crystal & symmetry & theory & computed bandgap energy [eV] \\
\hline
Br$_{2}$Ni$_{5}$O$_{12}$Se$_{4}$ & #2 & r²SCAN+U & 3.27 \\
Ag$_{2}$F$_{5}$Sc & #62 & HSE06 & 3.82 \\
C$_{7}$H$_{14}$Cl$_{2}$O$_{3}$ & #31 & HSE06 & 6.43 \\
ClCrLuO$_{4}$ & #12 & HSE06 & 2.39 \\